{"formula": "a free-standing (111) film of 5 cation layers cut from rhombohedral (R3) HfO2", "case": "indexed on a 5.1 × 5.1 × 5.1 Å cell, with 2 × (O replaced by NH) on each face per 44 Å² cell, faces named by its polarization as cut", "xc": "LDA on r2SCAN+rVV10 geometries", "remark": "not checked against measurements; the film left that phase as it relaxed, and what it became depends on the search", "surface excess energy per unit area, averaged over the top and bottom surfaces and referenced to the crystal and free NH3 and H2O at 0 K [J/m²]": 1.820, "energy with respect to the bulk monoclinic (P21/c) phase and isolated NH3 and H2O molecules at 0 K [meV per cation]": 683.2}